Computed values

| Compound | Space group | Method | Density of states within about 0.2 eV of the Fermi level [states/eV per atom] | Mean Fermi velocity [10⁵ m/s] | Elastic constant C11 [GPa] | Elastic constant C12 [GPa] | Elastic constant C13 [GPa] | Elastic constant C33 [GPa] |
|---|---|---|---|---|---|---|---|---|
| In2BiS | R-3m, No. 166 | DFT-PBEsol | 0.504 | 7.709 | 64.55 | 47.92 | 51.30 | 57.03 |